Calculations on NiCl₂ adsorbed at 5.7 I nm⁻² precoverage on the Ni-terminated δ-Ni₂Si(100) surface (axes b<a<c) (1.05 nm² surface supercell) with optB88-vdW//rev-vdW-DF2 (remark: the same calculation in rev-vdW-DF2 missed its lab check on clean surfaces; it may split as it lands) yield an E_ads (negative if bound) of -3.46 eV and a change in adsorption energy relative to the clean surface (positive = weaker binding) of 0.33 eV.
Calculations on Ba incorporated on the Hf sublattice neighboring an O monovacancy in monoclinic hafnium dioxide in P2₁/c, No. 14 (charge +1, spin 1/2, on the O site with 3 Hf at a mean 2.08 Å, about C1 symmetry, nucleus: Hf with 7 O at 2.05 to 2.19 Å, 2.07 Å from the atom with the most spin) with PBEsol on HSE06 geometries (remark: this charge is never the stable one; the isotropic part lacks core polarization) yield an isotropic hyperfine coupling constant of ¹⁷⁷Hf of -18.9 MHz and a ¹⁷⁷Hf anisotropic hyperfine parameter b (A∥ = a + 2b) of 0.31 MHz.
Calculations on the band of the antisymmetric C-H stretch of CH3 bonded to C (4 modes per cell) at the reacting site after the step Ru(dmbd)(CO)3 → Ru(dmbd)(CO)2* + CO (dmbd = 2,3-dimethylbutadiene) on OH-terminated α-Al₂O₃(0001) with 15.3 bridging OH nm⁻² (1.4 nm² supercell) with DFT (PBEsol) (remark: the product may have lower forms) yield an average length of the stretching bonds of 1.102 Å.
With PBEsol ΔSCF on r²SCAN+rVV10 geometries, we obtain for a surface Ti atom (bonded to 5 N, and to Cl of the adsorbate; 0.1 Å above the adsorbate-free surface's top heavy atom) beside the adsorbed product of the step TaCl5 → TaCl4* + Cl* on clean TiN(100) slab (coverage 0.86 × 10¹⁴ cm⁻²) (remark: its lab check passed, but had no case like this; its calibration, in a metal, may not carry over; the product may have lower forms) a Ti 2p3/2 core-level binding energy (CLBE, Fermi-level reference, aligned to one measured peak) of 455.20 eV.
With r2SCAN meta-GGA, we obtain for a near-interface O vacancy in interface model 2 of GeO₂ on Ge(001) (1.5 Å into the Ge from interface 1, total charge 0, reaction: Ge-Ge + H2O → Ge-OH + H-Ge) (remark: one path at one site in one model; the products have a lower arrangement; only H's modes are counted; not checked against measurements) a zero-point vibrational energy (ZPVE) correction to the forward barrier height, with H of -0.186 eV, a zero-point vibrational energy (ZPVE) correction to the forward barrier height, deuterium case of -0.132 eV, a ΔZPE of the reverse barrier with hydrogen of -0.076 eV, a zero-point correction to the reverse barrier with deuterium of -0.054 eV, a ΔE_ZPE (reaction, H) of -0.110 eV and a ZPE(final state) − ZPE(initial state), D isotope of -0.078 eV.
With r²SCAN+rVV10, we obtain for a Si atom (bonded to H and 3 C) of intact adsorbed SiHMe3 on ZrO₂(1̄11) (monoclinic, hydroxylated, bridging OH at 4.5 nm⁻²) (coverage 0.75 × 10¹⁴ cm⁻²) an interatomic distance between bonded Si and H atoms of 1.50 Å, a smallest bond length d(Si–C) of 1.86 Å, a maximum Si–C bond length of 1.87 Å and a height relative to the topmost heavy atom of the surface before adsorption of 1.9 Å.
Calculations on the gas-phase dissociation Fe(cod)⁺ → Fe⁺ + cod (cod: 1,5-cyclooctadiene) with ωB97M-V//ωB97X-D3(BJ) (remark: not checked against measurements; a ground state's spin is unsure) yield a reaction energy for dissociation at 0 K of 3.59 eV.
With LDA + Kubo-Greenwood on PBEsol geometries, we obtain for randomly placed Ir atoms on Ti sites in titanium disilicide in Fddd, No. 70 (11.9 defects per 100 lattice sites, i.e. 36% of the Ti sublattice, static lattice, directionally averaged) (remark: a cell changed shape, which a film might not allow) a residual electrical resistivity of 274 uOhm cm and a residual resistivity per unit defect concentration of 23 μΩ cm per % of sites.